First-principles data

| Crystal | Symmetry | Functional | Result |
|---|---|---|---|
| Zn2SSe | P-4m2 | PBEsol | shear modulus (Hill average) 26.54 GPa; Young's modulus (Hill average) 71.64 GPa; elastic constant C11 120.0 GPa; elastic constant C12 46.29 GPa; elastic constant C13 69.56 GPa |
| trigonal Ba3ZrSn2O9 | No. 164 | rigid-ion Morse (force field) | shear modulus (Hill average) 94.83 GPa; Young's modulus (Hill average) 237.9 GPa; elastic constant C11 286.4 GPa; elastic constant C12 97.70 GPa; elastic constant C13 99.83 GPa; elastic constant C33 284.6 GPa |
| rhombohedral NaLaTe2 | No. 166 | MACE-MPA-0+D3(BJ) (machine-learned potential) | shear modulus (Hill average) 18.29 GPa; Young's modulus (Hill average) 45.15 GPa; elastic constant C11 60.63 GPa; elastic constant C12 16.91 GPa; elastic constant C13 16.84 GPa; elastic constant C33 38.20 GPa |
| Zn4SeTe3 | P-4m2 | MACE-MPA-0 (machine-learned potential) | shear modulus (Hill average) 21.24 GPa; Young's modulus (Hill average) 55.47 GPa; elastic constant C11 81.51 GPa; elastic constant C12 22.46 GPa; elastic constant C13 39.04 GPa; elastic constant C33 64.32 GPa |
| MgCoO2 | Ama2 | rigid-ion Morse (force field) | shear modulus (Hill average) 18.42 GPa; Young's modulus (Hill average) 52.26 GPa |
| Cd5HgZn2Se8 | P3m1 | Stillinger-Weber (force field) | shear modulus (Hill average) 28.49 GPa; Young's modulus (Hill average) 73.18 GPa; elastic constant C11 102.1 GPa; elastic constant C12 39.43 GPa; elastic constant C13 33.02 GPa; elastic constant C33 94.82 GPa |
| monoclinic Sn2GeSi3N8 | No. 6 | SevenNet-0 (machine-learned potential) | shear modulus (Hill average) 57.08 GPa; Young's modulus (Hill average) 153.6 GPa; Poisson's ratio (Hill average) 0.345; Vickers hardness (empirical estimate) 8.619 GPa; longitudinal speed of sound in a polycrystal 7.232 km/s; transverse speed of sound in a polycrystal 3.515 km/s |
| monoclinic HfTi5C3N3 | No. 6 | PET-OMat-S (machine-learned potential) | shear modulus (Hill average) 171.9 GPa; Young's modulus (Hill average) 420.1 GPa |